Compound  Symmetry  Theory  Adsorption energy of intact N₂ from a machine-learned potential, with geometries optimized by the same potential [eV]
O3 Si1 V1(110)  #15  PET-MAD  -2.46